Computed values

Within r2SCAN, orthorhombic Sr$_2$Pd$_2$Ga (space group Immm, No. 71) is found to have an optical reflectivity R at 450 nm of 44 %, an optical reflectivity R at 550 nm of 57 %, an optical reflectivity R at 633 nm of 58 % and an optical reflectivity R at 650 nm of 59 %. tetragonal YPtCuSi$_2$ (space group I$\bar{4}$m2, No. 119) was studied in r2SCAN, where its optical reflectivity R at 450 nm equals 42 %, its optical reflectivity R at 550 nm equals 44 %, its optical reflectivity R at 633 nm equals 48 % and its optical reflectivity R at 650 nm equals 49 %. Within r2SCAN, tetragonal Hf$_2$CuIn (space group I4/mmm, No. 139) is found to have an optical reflectivity R at 450 nm of 43 %, an optical reflectivity R at 550 nm of 47 %, an optical reflectivity R at 633 nm of 52 % and an optical reflectivity R at 650 nm of 51 %. Within r²SCAN+rVV10, monoclinic Th$_4$GeAsTe$_2$ (space group P2/m, No. 10) is found to have an optical reflectivity R at 450 nm of 30 %, an optical reflectivity R at 550 nm of 25 %, an optical reflectivity R at 633 nm of 22 % and an optical reflectivity R at 650 nm of 24 %. monoclinic Pd$_2$Cu$_2$As (space group C2/c, No. 15) was studied in r2SCAN, where its optical reflectivity R at 450 nm equals 51 %, its optical reflectivity R at 550 nm equals 57 %, its optical reflectivity R at 633 nm equals 57 % and its optical reflectivity R at 650 nm equals 57 %. Ca2Pt4P3 (space group I-4m2) was studied in r2SCAN, where its optical reflectivity R at 450 nm equals 37 %, its optical reflectivity R at 550 nm equals 44 %, its optical reflectivity R at 633 nm equals 47 % and its optical reflectivity R at 650 nm equals 48 %. tetragonal Y$_3$Zn$_2$ (space group P4/mbm, No. 127) was studied in r2SCAN, where its optical reflectivity R at 450 nm equals 41 %, its optical reflectivity R at 550 nm equals 54 %, its optical reflectivity R at 633 nm equals 61 % and its optical reflectivity R at 650 nm equals 63 %. Within r2SCAN, V2RhPtH (space group P4/mmm) is found to have an optical reflectivity R at 450 nm of 63 %, an optical reflectivity R at 550 nm of 63 %, an optical reflectivity R at 633 nm of 64 % and an optical reflectivity R at 650 nm of 63 %. Within r2SCAN, rhombohedral MgPd$_2$Zn$_2$Ga$_2$ (space group R$\bar{3}$m, No. 166) is found to have an optical reflectivity R at 450 nm of 59 %, an optical reflectivity R at 550 nm of 64 %, an optical reflectivity R at 633 nm of 64 % and an optical reflectivity R at 650 nm of 65 %. orthorhombic Au$_6$Zn$_5$Ga (space group Cmmm, No. 65) was studied in r2SCAN, where its optical reflectivity R at 450 nm equals 69 %, its optical reflectivity R at 550 nm equals 70 %, its optical reflectivity R at 633 nm equals 73 % and its optical reflectivity R at 650 nm equals 74 %. tetragonal La$_7$SiBi$_2$N$_2$ (space group I4/mmm, No. 139) was studied in r²SCAN+rVV10, where its optical reflectivity R at 450 nm equals 36 %, its optical reflectivity R at 550 nm equals 37 %, its optical reflectivity R at 633 nm equals 36 % and its optical reflectivity R at 650 nm equals 36 %. orthorhombic Ca$_6$Mg$_5$Ga (space group Immm, No. 71) was studied in r2SCAN, where its optical reflectivity R at 450 nm equals 58 %, its optical reflectivity R at 550 nm equals 63 %, its optical reflectivity R at 633 nm equals 60 % and its optical reflectivity R at 650 nm equals 60 %. Within r²SCAN+rVV10, tetragonal YSnTe (space group P4/nmm, No. 129) is found to have an optical reflectivity R at 450 nm of 36 %, an optical reflectivity R at 550 nm of 31 %, an optical reflectivity R at 633 nm of 49 % and an optical reflectivity R at 650 nm of 50 %. rhombohedral La$_8$As$_4$Se$_3$S (space group R$\bar{3}$m, No. 166) was studied in r²SCAN+rVV10, where its optical reflectivity R at 450 nm equals 28 %, its optical reflectivity R at 550 nm equals 26 %, its optical reflectivity R at 633 nm equals 17 % and its optical reflectivity R at 650 nm equals 15 %. Within r2SCAN, orthorhombic Ca$_3$MgIn$_2$ (space group Cmmm, No. 65) is found to have an optical reflectivity R at 450 nm of 60 %, an optical reflectivity R at 550 nm of 59 %, an optical reflectivity R at 633 nm of 55 % and an optical reflectivity R at 650 nm of 54 %. Within r²SCAN+rVV10, monoclinic Ca$_2$In$_5$Bi$_5$ (space group C2/m, No. 12) is found to have an optical reflectivity R at 450 nm of 66 %, an optical reflectivity R at 550 nm of 66 %, an optical reflectivity R at 633 nm of 64 % and an optical reflectivity R at 650 nm of 64 %. CaAu5In2 (space group Immm) was studied in r2SCAN, where its optical reflectivity R at 450 nm equals 69 %, its optical reflectivity R at 550 nm equals 72 %, its optical reflectivity R at 633 nm equals 75 % and its optical reflectivity R at 650 nm equals 75 %. tetragonal SrScPd (space group P4/nmm, No. 129) was studied in r2SCAN, where its optical reflectivity R at 450 nm equals 37 %, its optical reflectivity R at 550 nm equals 51 %, its optical reflectivity R at 633 nm equals 61 % and its optical reflectivity R at 650 nm equals 60 %. Within r2SCAN, Nb2AlB6 (space group P6/mmm) is found to have an optical reflectivity R at 450 nm of 54 %, an optical reflectivity R at 550 nm of 53 %, an optical reflectivity R at 633 nm of 56 % and an optical reflectivity R at 650 nm of 56 %. Within r2SCAN, ScCuBi2 (space group P4/nmm) is found to have an optical reflectivity R at 450 nm of 61 %, an optical reflectivity R at 550 nm of 61 %, an optical reflectivity R at 633 nm of 62 % and an optical reflectivity R at 650 nm of 62 %. Within r2SCAN, tetragonal Mg$_2$Ga$_4$Al (space group I4/mmm, No. 139) is found to have an optical reflectivity R at 450 nm of 71 %, an optical reflectivity R at 550 nm of 71 %, an optical reflectivity R at 633 nm of 68 % and an optical reflectivity R at 650 nm of 66 %. BaIn2Sn2 (space group I4/mmm) was studied in r2SCAN, where its optical reflectivity R at 450 nm equals 61 %, its optical reflectivity R at 550 nm equals 64 %, its optical reflectivity R at 633 nm equals 60 % and its optical reflectivity R at 650 nm equals 59 %. monoclinic PtGeSi (space group P2$_1$/c, No. 14) was studied in r2SCAN, where its optical reflectivity R at 450 nm equals 42 %, its optical reflectivity R at 550 nm equals 42 %, its optical reflectivity R at 633 nm equals 49 % and its optical reflectivity R at 650 nm equals 51 %. Within r2SCAN, orthorhombic YAu$_3$In (space group Pmmn, No. 59) is found to have an optical reflectivity R at 450 nm of 53 %, an optical reflectivity R at 550 nm of 58 %, an optical reflectivity R at 633 nm of 65 % and an optical reflectivity R at 650 nm of 67 %.